First-principles data

HSE06 gives Ni on La's site in hexagonal La2O3 [P-3m1] (charge +1, spin 2, about Cs symmetry, nucleus: Ni with 4 O at 1.86 to 1.93 Å, part of the defect and with the most spin) (remark: transition-metal guests' couplings missed their lab check; a lower, rearranged state exists; much of the isotropic part may be the PAW potential's error; the orbital term is left out, and may be large) an isotropic ⁶¹Ni hyperfine interaction of 44.9 MHz.